Calculated properties

crystal	space group	system	method	remark	Q (V_Hf mechanism, equilibrium, Hf-rich, from the most stable site) [eV]	B-rich equilibrium activation enthalpy of diffusion via V_Hf, with its most stable site as the zero of energy [eV]
HfB2	P6/mmm	dissolved W, rich limits set by the pure elements or spontaneous vacancies, ignoring other compounds	optB86b-vdW on r2SCAN geometries	the same calculation in r2SCAN missed its lab check; may not be converged with the cell's size; this route is in doubt	11.09	7.96